Calculated properties

At the GGA-PBEsol level, neutral O_i in trigonal Sn2SiGe3 (P3m1, trigonal) (24 atoms per supercell, pure elements as reference) shows a defect formation enthalpy ΔH_f of -2.14 eV.

At the MACE-MPA-0 (machine-learned potential) level, Sc_Hf in L12 Rh3Hf (site fraction 1/8) shows a substitution energy E_sub of 0.67 eV.

According to r²SCAN, a (10-10)-oriented hexagonal SnIn surface (P6_3/mmc, hexagonal) (film 15.9 angstroms in thickness) has a calculated band gap of 0.00 eV. Experimentally, bulk SnIn (phase not stated) has a band gap of 0 eV (a metal, no gap).

At the MACE-MPA-0 (machine-learned potential) level, triclinic SnSiGeO6 (P1, triclinic) shows a mean atomic volume of 15.3 Å3/atom.

According to DFT-LDA, trigonal ordered Sn0.25Si1.75GeC (P3m1, trigonal) has a formation energy per atom of 0.38 eV/atom.

At the PBE0@PBE level, a (010)-oriented monoclinic Mg3Pb2SnSe6 surface (C2/m, monoclinic) (film 12.4 angstroms in thickness) shows an ionisation energy of 4.97 eV.

According to HSE, the (11-20) surface of GaAl3P3As (R3m) (5.8 Å film) (remark: doubtful: the step to a band edge, which was taken from another method's bands, may not hold here) has a calculated band gap of 1.04 eV.

At the GGA-PBEsol level, a thin (11-20)-oriented layer of TiS (titanium monosulphide) (thickness ~11 Å, Te replacing the outermost S atoms) shows a magnetization M of 0.14 μB/atom.

At the GGA-PBE level, Cr_W in trigonal WTaS3Te (P3m1, trigonal) (site fraction 1/4) (remark: doubtful: it includes the strain energy of another functional's geometry) shows a substitution energy E_sub of 0.41 eV.

According to SevenNet-l3i5 (machine-learned potential), a (11-20)-oriented rhombohedral AgCo surface (R-3m, rhombohedral) (film 8.0 angstroms in thickness) has a γ_surf of 1.20 J m-2.

According to GGA-PBE, Te_Se (3-fold site) in lacunar spinel Nb4GaSe8 (12.5% Te-doped) (remark: doubtful) has a near-Fermi-level density of states (DOS, window half-width ≈ 0.4 eV) of 0.490 states/eV per atom.

According to GGA-PBE, a (100)-oriented tetragonal YTeF surface (P4/nmm, tetragonal) (film 8.1 angstroms in thickness) has a γ_surf of 0.30 J m-2.